Calculated properties

| Crystal | Space group | Case | Theory | Work function φ [eV] |
|---|---|---|---|---|
| NiYSi3(100) surface | Cmmm, orthorhombic | 3.9 Å thick | GGA-PBEsol | 4.4 |
| B2 AlRu(110) surface | Pm-3m, cubic | 6.4 Å thick | GGA-PBE | 4.7 |
| NiPdGe2(110) surface | Pmm2, orthorhombic | 7.3 Å thick | r²SCAN | 4.7 |
| MoReW2O8 | - | two-dimensional crystal | GGA-PBE | 4.9 |